Simulation summary

We ran HSE06 on r2SCAN geometries on an O atom (neighbours Zn at 1.92 Å (which has 3 O), In at 2.14 Å (6 O), In at 2.16 Å (4 O), Zn at 2.16 Å (4 O); 2.55 Å from the defect) at an O vacancy with one H 2.6 Å away (charge 0; as H on metal; the missing O was bonded to 3 In and 1 Zn; the metals nearest to the vacant site are In at 1.8 Å, Zn at 1.9 Å, In at 2.2 Å, In at 2.7 Å and In at 3.4 Å) in amorphous In-Zn oxide (In:Zn = 2:1) (remark: a learned potential made the glass; the structure isn't a minimum in HSE06; it may ionize in a larger cell; this form is never the stable one in HSE06) and found that its site-projected s spin magnetisation (PAW sphere) is 0.005 electrons and its α minus β p-electron population in the atom's PAW sphere is 0.043 electrons.
When an O atom (neighbours Ga at 1.80 Å (which has 2 O), Ga at 1.87 Å (4 O), In at 2.24 Å (6 O); 2.74 Å from the defect) at an O vacancy holding one H (charge 0; as H on metal; the missing O was bonded to 2 In and 1 Ga; nearest metals Ga at 1.7 Å, In at 2.0 Å, In at 2.4 Å, Ga at 3.3 Å and Zn at 3.4 Å) in melt-quenched amorphous InGaZnO4 (quench rate 3 K/ps) is calculated with LAK on r2SCAN geometries (remark: a learned potential made the glass; it may ionize in a larger cell; this form is never the stable one in HSE06), the site-projected s spin magnetisation (PAW sphere) is 0.002 electrons and the α minus β p-electron population in the atom's PAW sphere is 0.059 electrons.